| Compound | Symmetry | Theory | Formation energy per atom [eV per atom] |
|---|---|---|---|
| ordered Sn$_{0.25}$Si$_{0.75}$O$_{2}$ | #12 | PBEsol | -2.43 |